Simulation summary

## Ni2AuSn4 (space group R-3m), (11-20) surface, 4.2 Å film
r2SCAN results
remark: doubtful
electronic DOS in a window of about ±0.2 eV centered on the Fermi energy: 0.486 states/eV per atom

## MnB4 (manganese tetraboride) (space group Pnnm), (010) facet, 10.7 Å thin film
r2SCAN results
remark: doubtful
electronic DOS in a window of about ±0.2 eV centered on the Fermi energy: 0.147 states/eV per atom
spin polarisation of the electronic states near the Fermi level: 6.80 %

## orthorhombic CV2 (110) surface, 10.6 Å thin film
HSEsol results
electronic DOS in a window of about ±0.2 eV centered on the Fermi energy: 0.364 states/eV per atom

## Ta4Ir (101) surface (space group I4/m), 9.0 Å thin film
HLE17 results
electronic DOS in a window of about ±0.2 eV centered on the Fermi energy: 0.912 states/eV per atom